PBEsol run on OH-terminated α-cristobalite SiO2(101) with 4.9 single Si-OH groups per nm², band of the O-H stretch of OH bonded to Hf (the 2nd highest in wavenumber of 3 such; one mode per cell) at the reacting site after the step O-Hf(C5H5)(OH)2* + H2O → O-Hf(OH)3* + CpH (earlier: HfCp(NMe2)3 binds at O-H and loses NMe2 as HNMe2, then H2O replaces the grafted group's NMe2 with OH, releasing HNMe2 (twice)), 1.6 nm² cell (remark: such values missed their lab check in r2SCAN+rVV10; the product may have lower forms) finished: harmonic wavenumber = 3766 cm-1
PBEsol run on hydroxylated monoclinic HfO2(-111), with 2.3 terminal OH and 2.3 bridging OH per nm², band of the torsion of OH bonded to Hf (mixed with the Hf-O stretch of OH bonded to Hf; motion of the slab's own bonds; 2 modes per cell) at the reacting site before the step O-H* + MoF6 → O-MoF5* + HF, 1.3 nm² cell (remark: such values missed their lab check in r2SCAN+rVV10; other bonds also changed, which the equation doesn't show; less sure, as it couples to atoms that were held) finished: harmonic wavenumber (intensity-weighted mean) = 527 cm-1
PBEsol run on amorphous InGaZnO4 surface model (OH coverage = 6.9 nm⁻²), band of the Mo-Cl stretch of Cl bonded to Mo (mixed with the In-O stretch of OH bonded to Ga and In; one mode per cell) at the reacting site before the step O-MoO2Cl* + H2O → O-MoO2(OH)* + HCl (earlier: MoO2Cl2 binds at O-H and loses Cl as HCl), 1.2 nm² cell (remark: such values missed their lab check in r2SCAN+rVV10; one small patch, and a learned potential made the glass; less sure, as it couples to atoms that were held) finished: harmonic wavenumber = 397 cm-1
PBEsol run on (001)-oriented Si0.75Ge0.25 (2×1 surface, H-capped apart from the active site), band of the rock of SiH3 bonded to Si (mixed with the motion of the slab's own bonds; 4 modes per cell) at the reacting site after the step Si2H6(g) → SiH3* + SiH3* (at the two atoms of one dimer (bare Si and bare Si)), 2.4 nm² cell (remark: the product may have lower forms) finished: harmonic wavenumber (intensity-weighted mean) = 490 cm-1
RPBE at r2SCAN's lattice run on cubic boron arsenide, H interstitial, charge -1, C3v symmetry, local vibrational mode: the 2nd highest of 4, a bend or wag of H across its bond to B, 2-fold degenerate finished: harmonic wavenumber (64-site cell, one k-point) = 1180 cm-1
r2SCAN+rVV10 run on pristine Mo(110), band of the antisymmetric deformation of CH3 bonded to three Mo (mixed with the umbrella of CH3 bonded to three Mo; the lower in wavenumber of 2 such; one mode per cell) at the reacting site before the step Me* → CH2* + H* (earlier: Me is adsorbed alone), 1.1 nm² cell (remark: such values missed their lab check in r2SCAN+rVV10) finished: harmonic wavenumber = 1296 cm-1, harmonic wavenumber with D in place of H = 955 cm-1
PBEsol run on bare InP(110), band of the rock of CH3 bonded to N (the lower in wavenumber of 2 such; 3 modes per cell) at the reacting site after the step SiMe3(NMe2) → SiMe3* + NMe2*, 1.5 nm² cell (remark: the product may have lower forms) finished: harmonic wavenumber (intensity-weighted mean) = 1070 cm-1
rev-vdW-DF2 run on bare β-Ga2O3(010), band of the rock of CH3 bonded to Si (the highest in wavenumber of 3 such; 3 modes per cell) at the reacting site after the step SiMe3(NMe2) → SiMe3* + NMe2*, 1.4 nm² cell (remark: such values missed their lab check in r2SCAN+rVV10; the product may have lower forms) finished: harmonic wavenumber (intensity-weighted mean) = 830 cm-1